When the etch step *Al + *OH + HBr(g) → *Al-Br + H2O(g) (HBr turning OH into H2O) on hydroxylated α-Al2O3(1-102), with 4.1 terminal OH and 4.1 bridging OH per nm² (in-plane supercell area: 1.22 nm2) is calculated with rev-vdW-DF2//r2SCAN+rVV10 (remark: not checked against measurements), the net reaction energy including product desorption, relative to the separated reactants is -0.01 eV, the reaction energy from the separated reactants to the separated products, at the best site found is -0.32 eV and the energy of the adsorbed products relative to the separated reactants, before desorption is -1.40 eV.

When the reaction TiCl4 → TiCl3* + Cl* (dissociative adsorption) on Mo(110) surface, no adsorbates or surface termination groups (1.12 nm² simulation cell) is calculated with RPBE//r2SCAN+rVV10 (remark: not checked against measurements; the path is probably at a poor site), the energy change on going from the separated reactants to the product is -1.55 eV.

When the reaction cyclo[CH2CH2CH2CH2CH2]* → cyclo[CH2CH2CH2CH2CH]* + H* on Mo/N-terminated β-Mo2N(001) is calculated with rev-vdW-DF2 (remark: not checked against measurements), the energy change of the surface reaction, each species adsorbed on its own is -0.21 eV.

When CH$_{3}$C(C)CH* → CH$_{3}$C(C)C* + H* on Ru(0001) is calculated with r2SCAN+rVV10//rev-vdW-DF2 (remark: not checked against measurements), the energy change of the surface reaction, each species adsorbed on its own is 0.05 eV.

We ran optB88-vdW//r2SCAN+rVV10 on the reaction O-H* + Hf(NMe2)4 → O-Hf(NMe2)3* + HNMe2 (Hf(NMe2)4 = tetrakis(dimethylamido)hafnium) at a full inhibitor layer of ethanol (bound by EtOH + OH* → C2H5O* + H2O; 3.4 per nm²), less one molecule per cell, on a-MoO$_{3}$ surface (4.1 OH nm⁻²) representing the native oxide of molybdenum (1.46 nm² periodic slab model) (remark: not checked against measurements; may be too low, as electrons probably enter the slab's coarsely sampled conduction band; one patch of a glass that a learned potential made) and found that its ΔE$_{rxn}$ (separated reactants → adsorbed products) is -3.22 eV and its energy of the separated products relative to the separated reactants is -2.07 eV.

We ran optB88-vdW//rev-vdW-DF2 on the surface reaction Co(CO)$_{3}$(ad) → Co(CO)$_{2}$(ad) + CO(ad) on Si-terminated CoSi$_{2}$(111) after deposition of 16.1 Si atoms/nm² (periodic surface cell of 1.12 square nanometres) (remark: this method puts whole depositions too far uphill) and found that its energy change of the surface reaction, each species adsorbed on its own is -0.03 eV.

We ran r2SCAN+rVV10//rev-vdW-DF2 on CH$_{3}$CH$_{2}$OH* → CH$_{3}$CH$_{2}$O* + H* on Co(0001) (remark: not checked against measurements) and found that its energy change of the surface reaction, each species adsorbed on its own is -1.09 eV.

We ran optB88-vdW//r2SCAN+rVV10 on the reaction MoCl5 → MoCl4* + Cl* at a full inhibitor layer of pyrrole (bound by pyrrole → C4H4N* + ½ H2; 3.9 per nm²), less one molecule per cell, on bare (100) face of TiN (1.78 nm² periodic slab model) (remark: not checked against measurements; the inhibitors move aside, over an unknown barrier) and found that its ΔE$_{rxn}$ (separated reactants → adsorbed products) is -2.96 eV.

When H loss from CH$_{2}$OH* to give HCHO* and H* on Si-terminated C49-TiSi$_{2}$(021) (a axis shortest, b axis longest) is calculated with rev-vdW-DF2 (remark: not checked against measurements; the surface itself rearranges), the energy change of the surface reaction, each species adsorbed on its own is -0.45 eV.

We ran ωB97M-V//r2SCAN+rVV10 on the etch step (*Si)SiCl3 + Cl2(g) → *SiCl + SiCl4(g) (Cl2 breaking the last Si-Si back bond; once the site has reacted with 2 Cl2) on Si(100)-(2×1), with one Cl on each dimer atom (1.18 nm² cell) (remark: not checked against measurements; includes the strain of a crowded layer) and found that its net reaction energy including product desorption, relative to the separated reactants is -4.33 eV.

When the elementary step SiHBr$_{2}$* + * → SiBr$_{2}$* + H* on Mo$_{3}$Si(110) with Si termination is calculated with RPBE//rev-vdW-DF2 (remark: not checked against measurements), the energy change of the surface reaction, each species adsorbed on its own is 0.11 eV.

We ran ωB97M-V//r2SCAN+rVV10 on the reaction O-H* + O-Si(nPr)Cl2* → (O)2Si(nPr)Cl* + HCl (later ligand exchange; following O-H* + Si(nPr)Cl3 → O-Si(nPr)Cl2* + HCl; the grafted Si is bonded to one O of the surface) on amorphous SiO$_{2}$ with 4.1×10¹⁴ OH/cm² (1.45 nm² simulation cell) (remark: not checked against measurements; one patch of a glass that a learned potential made) and found that its E$_{rxn}$ to fully separated products is 0.54 eV, its energy of reaction to the adsorbed products (desorption not included) is 0.27 eV and its desorption energy of the gas-phase product is 0.27 eV.